According to r2SCAN with semicore states, an O atom (bonded to 2 In and 1 Zn at 1.97 to 2.12 Å) in amorphous mixed oxide of indium, gallium and zinc in the atomic proportions 1:2:1 (defect-free, quenched sample 7) (remark: such values missed their lab check; a learned potential made the glass) has a ¹⁷O C_Q of -3.75 MHz.
At the RPBE ΔSCF on r2SCAN+rVV10 geometries level, a C atom (bonded to 3 H and Si) of intact adsorbed SiMeCl3 on bare TiN(100) (coverage 0.86 per nm²) (remark: its lab check passed, but had no case like this; at best metastable, as a reacted form is lower) shows an EB(C 1s) (EF = 0, calibrated to one experimental line) of 285.03 eV.
According to rev-vdW-DF2, Cu(CH3C(O)CHC(CH2)O)(acac) adsorbed on Al/Cu-terminated η2-CuAl(001) (axes b < c < a) (acac: acetylacetonate) has a q_ads (Bader) of -2.80 e, a ΔΦ (after minus before adsorption) at one adsorbate per 1.48 nm² of -0.91 eV and an ω_max of the adsorbate (harmonic) of 3101 cm⁻¹.
At the rev-vdW-DF2 level, an ordered monolayer of the carboxylic acid C12H24O3 (R-COOH → RCOO* + H*, R = 11-hydroxyundecyl, H* on a surface anion) on uncoated rutile-phase TiO2(110) (remark: not checked against measurements; sensitive to the slab's thickness; a small difference, which magnifies errors) shows an incremental reaction energy per added molecule (2.61 → 3.49 nm⁻², negative if exothermic) of -2.5 eV.
At the r2SCAN meta-GGA level, an O vacancy with added 2 F near the interface of amorphous HfO2 on amorphous SiO2 (1.5 Å into the amorphous SiO2 from interface 1) (remark: one site in one model; not checked against measurements) shows an Eb relative to 2 free F atoms (positive if bound), at fixed charge q = 0 of 11.63 eV, an energy required to remove 2 F as free atoms, with EF at the VBM of amorphous HfO2 of 6.35 eV, a binding energy of 2 F relative to free atoms (positive = bound), with the Fermi level at midgap of amorphous HfO2 of 10.79 eV and a binding energy of 2 F relative to free atoms (positive = bound), with the Fermi level at the conduction band minimum of amorphous HfO2 of 11.63 eV.
According to TASK, the (V_O + N) complex near the interface of an amorphous Al2O3 layer on ZnO(11-20) (0.5 Å into the ZnO from interface 1) (remark: one site in one model; shallow levels aren't counted; includes a wider rearrangement of the stack; a charge that is stable in HSE06 wasn't tried in r2SCAN) has a thermodynamically stable charge state for EF at the ZnO valence band maximum of 3 e and a thermodynamically stable charge state at EF = E_CBM in ZnO of -1 e.
At the r2SCAN+rVV10 level, a surface O atom (bonded to Hf, and to Hf of the adsorbate; accepting an H bond from O; level with the adsorbate-free surface's top heavy atom) beside the adsorbed product of the step O-Hf(NEtMe)3* + O → O-Hf(NEtMe)2(NMeCHMe)* + OH (earlier: Hf(NEtMe)4 binds at O-H and loses NEtMe as HNEtMe) on hydroxyl-covered monoclinic HfO2(-111) with OH densities of 2.3 nm⁻² (terminal) and 2.3 nm⁻² (bridging) (coverage 0.76 per nm²) (remark: the product may have lower forms) shows a d_O-Hf of 2.06 Å, a bond length between surface O and adsorbate Hf of 1.91 Å and a H···A contact length of the accepted hydrogen bond (D = O) of 1.97 Å.
According to transition-state theory on rev-vdW-DF2 on r2SCAN+rVV10 geometries, a single boron atom on a suspended single-layer 1H-WS2 membrane with one sulfur atom missing from its upper side (remark: not checked against measurements; bonds of the sheet break open; only between two bound sites, not for getting free; rough, by a factor of ten or more; no tunnelling) has a log10 of the hopping rate through the sheet in s⁻¹ from the landing site of a guest approaching from above, 25 °C of -36.2 and a log10 of the hopping rate through the sheet in s⁻¹ from the landing site of a guest approaching from above, 400 °C of -8.8.
According to DFT-LDA, antipolar orthorhombic (Pbca) ZrO2 with N on 3.12% of the anion sites and F on 3.12% of the anion sites (stress-free, Zr32O60N2F2 cell) (remark: not checked against measurements) has a minimum pseudocubic lattice parameter of 4.998 Å, a middle pseudocubic lattice parameter of 5.049 Å and a longest pseudocubic lattice constant of 5.209 Å.
At the r2SCAN+rVV10 level, wurtzite GaN with Cr on 8.33% of the cation sites (stress-free, one quasi-random Ga44Cr4N48 cell, single domain) (remark: the gap is narrow, which makes responses unsure) shows a clamped-ion piezoelectric constant e33 of -0.88 C/m², an ion-relaxation contribution to e33 of 1.72 C/m² and a frozen-ion elastic constant C33 of 450 GPa.
According to r2SCAN meta-GGA, an O atom (bonded to 1 In, 1 Ga and 1 Zn; 3.39 Å from the defect) at an O vacancy (charge +2; the missing O was bonded to 3 Ga; nearest metals Ga at 1.7 Å, Ga at 2.3 Å, Ga at 2.3 Å, Ga at 3.4 Å and Ga at 3.6 Å) in amorphous mixed oxide of indium, gallium and zinc in the atomic proportions 1:4:1 (remark: not checked against measurements; a learned potential made the glass; without the cell's charged background, about 0.2 eV higher per unit of positive charge; with the core hole its sign may differ) has an initial-state O 1s core-level shift (CLS) from the mean O binding energy in the defect-free film of -0.24 eV and a defect-induced initial-state shift in the O 1s binding energy of the same atom of 0.03 eV.
According to r2SCAN meta-GGA, a Si dangling bond (backed by two O and one Si) with added CH3 near the interface of SiO2 on Si(001) (model 2) (0.9 Å into the amorphous SiO2 from interface 1) (remark: one site in one model; the defect moves or rebonds away from this site; the site was built around H, so may be tight; a lower structure may be missing; its depth differs with its charge; not checked against measurements) has a passivation reaction energy (negative if exothermic) exchanging atoms with graphite and H2 molecules (Fermi level at mid-gap of Si) of -1.18 eV and a ΔE_rxn for passivation (CH4 in, 1/2 H2 out, EF at Si midgap, neg. = exothermic) of 0.06 eV.
According to DD-PBE0 on HSE06 geometries, the Zn–In complex (Zn(Ga)–In(Ga)) in α-GaN (charge 0, spin 1/2, about Cs symmetry, nucleus: Ga with 4 N at 1.94 to 1.96 Å, 1.94 Å from the atom with the most spin) (remark: the isotropic part lacks core polarization) has a ⁶⁹Ga isotropic hyperfine coupling of -62.9 MHz and a dipolar hyperfine coupling T(⁶⁹Ga) (A∥ = A_iso + 2T) of -0.89 MHz.
According to HSE06 ΔSCF on r2SCAN+rVV10 geometries, a C atom (in a molecule with no bond to the surface; bonded to 2 H, N and C; one of 4 alike) of intact adsorbed Zr(NEtMe)4 on (101)-oriented α-cristobalite SiO2 with a single-silanol surface concentration of 4.9 × 10¹⁴ cm⁻² (coverage 0.61 per nm²) (remark: not checked against measurements; at best metastable, as a reacted form is lower) has a C 1s binding energy shift relative to the C bonded to 2 H, N and C in Zr(NEtMe)4 vapor of 0.16 eV.
According to HSE06 hybrid DFT, Te-site Ca in α-TeO2 (remark: a further charge may be stable) has an upper limit of the stable charge-state range of 0.00 e and a lower end of the stable charge-state range of -2 e.
At the r2SCAN with a full core hole level, an O atom (neighbours Zn at 1.89 Å (which has 4 O), Zn at 1.92 Å (4 O), Zn at 1.95 Å (4 O), Zn at 2.39 Å (5 O)) in amorphous indium zinc oxide with an atomic In:Zn ratio of 1:5 (defect-free, quenched sample 2, 1 eV broadening, energy scale calibrated to ZnO's measured peak) (remark: not checked against measurements; a learned potential made the glass) shows an O K-edge σ_abs at peak 1 of 3 of 0.78 Mb, an O K-edge XAS peak cross-section (peak 2 of 3) of 1.06 Mb and a photoabsorption cross-section σ at the 3rd of 3 O K-edge peaks of 0.38 Mb.
According to harmonic transition-state theory on optB88-vdW//rev-vdW-DF2, the reaction SiH2I2* → SiHI2* + H* on Ni-terminated δ-Ni2Si(100) (axes b < a < c) precovered with 2.9 PF3 per nm² (1.05 nm² cell) (remark: the same calculation in rev-vdW-DF2 missed its lab check on clean surfaces' barriers; the layer rearranges into a higher form than its reference, and a lower one may exist; a pose with a barely broken bond is lower; an adsorbate has partly split; an adsorbed state may be short-lived; it may split as it lands) has a decadic logarithm of the forward rate coefficient in s⁻¹ at 200 °C of 12.6, a decadic logarithm of the forward rate coefficient in s⁻¹ at 300 °C of 12.7 and a decadic logarithm of the forward rate coefficient in s⁻¹ at 400 °C of 12.8.
According to ωB97M-V/SMD//B3LYP-D4, Si–N bond cleavage by H3PO4 together with H3O⁺ in the silicon nitride cluster model Si(NH2)2(OH)-NH2 in aqueous solution (3 further explicit waters, etchant at 1 mol/L, its parts already together, associative path) (remark: this method missed its lab check) has an Eel(reactant complex) − Eel(separated reactants) of -116.3 kJ/mol, an electronic energy of INT1 (adduct) relative to the isolated reactants of -194.0 kJ/mol, an electronic energy of the second saddle point (H transfer) relative to the separated-reactant asymptote of -178.8 kJ/mol, an electronic energy change on forming the second intermediate (an adduct) from the isolated reactants of -197.9 kJ/mol, an E_elec of the Si–O bond-forming transition state TS3 relative to the sum of the isolated reactant energies of -169.8 kJ/mol and an Eel(INT3, adduct) − Eel(separated reactants) of -226.3 kJ/mol.
At the B2GP-PLYP-D3(BJ)//ωB97X-D3(BJ) level, the dissociation of gaseous Nb(CF3)Cl4 into NbCl4 and CF3 (remark: not checked against measurements) shows a dissociation energy at 0 K of 1.54 eV.
According to HISS, H interstitial in 3:1:2 (In:Hf:Zn) amorphous In-Hf-Zn oxide (mean over sites) (remark: a learned potential made the glass; not checked against measurements) has a (+1/-1) transition level below the conduction band minimum (only hydride configurations counted for charge -1) of -0.24 eV.
According to HSE06 hybrid DFT, the vacancy–N complex (Va(O)–N(O)) in rutile GeO2 (charge 0, spin 1/2, about C2v symmetry, nucleus: O with 3 Ge at 1.88 to 1.92 Å, 3.52 Å from the atom with the most spin, mean of 2 alike) (remark: this charge is never the stable one) has a smallest-magnitude principal value of the ¹⁷O hyperfine tensor of -26.7 MHz, a ¹⁷O A-tensor eigenvalue of intermediate magnitude of -26.8 MHz, a ¹⁷O A-tensor eigenvalue of largest magnitude of -34.8 MHz and a core spin-polarisation contribution to A_iso(¹⁷O) of 1.57 MHz.
At the GGA-PBEsol level, the band of the bend of OH bonded to two Zr (the 2nd highest in wavenumber of 4 such; 3 modes per cell) at the reacting site after the step O-H* + HfCl4 → O-HfCl3* + HCl on hydroxyl-covered monoclinic ZrO2(001) with 7.5 bridged OH groups per nm² (1.1 nm² cell) (remark: such values missed their lab check in r2SCAN+rVV10; the product may have lower forms) shows an intensity-weighted mean harmonic frequency of 713 cm⁻¹.
According to PBE0-D3(BJ)//ωB97X-D3(BJ), the gas-phase ligand exchange Co(CH2CHCH2)(CO)3 + Al(CH3)3 → Co(CH3)(CO)3 + Al(CH2CHCH2)(CH3)2 (remark: not checked against measurements) has a ΔH of reaction at 298 K of 102.2 kJ/mol.
At the harmonic transition-state theory on r2SCAN+rVV10//rev-vdW-DF2 level, transfer of H from adsorbed Rh(Me-amd)(CO)2 to the surface, giving Rh(CH3NC(CH3)NCH2)(CO)2* and H*, on Rh(111) carrying 5.7 NH per nm² (1.57 nm² cell, Me-amd: N,N'-dimethylacetamidinate) (remark: the same calculation in rev-vdW-DF2 missed its lab check on clean surfaces' barriers; the slab's lower magnetic state isn't used; may be too fast, as any rise to the separated fragments isn't counted) shows a decadic logarithm of the forward rate coefficient in s⁻¹ at 200 °C of 5.9, a decadic logarithm of the forward rate coefficient in s⁻¹ at 300 °C of 6.8, a decadic logarithm of the forward rate coefficient in s⁻¹ at 400 °C of 7.4 and a log10 of the probability of reaction per impinging gas molecule at 300 °C, provided the layer does not block it of 0.0.
At the DD-PBE0 on HSE06 geometries level, the Y–F complex (Y(Hf)–F(O)) in ordered Hf0.5Zr0.5O2 [#7] (polar orthorhombic phase, Hf and Zr in alternate (001) planes, charge +1, spin 1/2, on the O site with 2 Hf and 1 Zr at a mean 2.11 Å, about C1 symmetry, nucleus: Y with 1 F at 2.20 Å and 6 O at 2.20 to 2.35 Å, part of the defect, 2.35 Å from the atom with the most spin) (remark: a lower, rearranged state exists) shows a Voronoi spin population of the atom of -0.002 electrons.
According to HSE06 hybrid DFT, B at an interstitial site in zinc-blende InAs [#216] (charge +1) (remark: from a small supercell, whose images affect the defect strongly) has a d(B–As) to the closest As atom of 1.84 Å, a B–As stretching force constant for the nearest As atom of 24.7 eV/Å², a d(B–In) to the closest In atom of 2.25 Å, a B–In stretching force constant for the nearest In atom of 9.5 eV/Å², a distance from B to each of its 2nd to 4th closest In neighbours of 3.14 Å and a B–In stretching force constant for the 2nd to 4th nearest In atoms of 0.2 eV/Å².
According to r2SCAN-D4//ωB97X-D3(BJ), the gas-phase dissociative ionization e⁻ + Ti(NMe2)(OH)3 → Ti(OH)3 + NMe2⁺ (rearranged) + 2 e⁻ (remark: not checked against measurements) has a thermochemical reaction threshold ΔE(0 K) of 9.08 eV.
According to GGA-PBEsol, the band of the O-H stretch of OH bonded to two Al (the higher in wavenumber of 2 such; 2 modes per cell) at the reacting site before the step O-H* + HfBr4 → O-HfBr3* + HBr on hydroxylated α-Al2O3(0001) surface with 15.3 bridging OH groups per nm² (1.4 nm² cell) (remark: not checked against measurements; rough, from few k-points) has an in-plane infrared intensity Ix + Iy per cell of 9.0 km/mol.
At the HISS level, a threefold-coordinated As with a dangling bond (bonded to one Al, one Ga and one In) near the interface of Al2O3 on As-terminated (001) In0.5Ga0.5As (1.0 Å into the In0.5Ga0.5As from interface 2, the lower As-terminated (001) face of In0.5Ga0.5As against Al2O3, total charge 0, reaction: As• + H2O → As-OH + H) (remark: one path at one site in one model; the dangling bond's spin starts on another atom; a route with other bond changes is lower; the released atom ends up bonded, not free; an end point may not be fully relaxed; more than one step, with one saddle converged; the path dips below its start; HSE06 and r2SCAN have different tops; not checked against measurements) shows a forward activation energy of 0.95 eV.
At the r2SCAN+rVV10 level, the band of the bend of CH bonded to two C and two Mo (mixed with the skeletal bend at CH bonded to two C and two Mo; bend of CH bonded to two C and Mo; the 5th highest in wavenumber of 5 such; one mode per cell) at the reacting site after the step C5H5* → C5H4* + H* (earlier: Cp is adsorbed alone) on bare Mo(110) (1.1 nm² cell) (remark: such values missed their lab check in r2SCAN+rVV10; the product may have lower forms) shows a harmonic vibrational frequency of 830 cm⁻¹.
According to HSE06 hybrid DFT, As substituting for Si at the Σ3 (112)[1-10] symmetric tilt grain boundary in diamond-cubic Si (charge 0, one solute atom per 1.45 nm²) (remark: not checked against measurements; a carrier is delocalized, so it depends on the cell's size) has a minimum segregation energy over all sites, relative to a substitutional site in bulk Si (negative if bound) of -0.13 eV.
According to r2SCAN with HSE06 band edges, Ag at an interstitial site in wurtzite BeO [#186] (remark: a lower state may be missing; less sure for a partly filled d or f shell; the carriers may be the host's own; an unsure finite-size correction; the host's gap may be too narrow) has a (+/2+) double donor level above the valence band of 1.86 eV and a (+/2+) double donor level below the conduction band of 7.70 eV.